First-principles data

orthorhombic YAuOS (space group Cmme, #67) by GW (G0W0@HSE06) => calculated Eg 0.83 eV
VMn2Ge (space group P4/mmm), +2.4% biaxial strain in the (100) plane by LDA+SOC => calculated Eg 0.00 eV
rhombohedral Tl₃WO₃F₃ (space group R3, #146), pressurized to 8 GPa by PBEsol => calculated Eg 2.27 eV
TiCu5 (space group F-43m), +1% uniaxial strain along [110] by LDA => calculated Eg 0.00 eV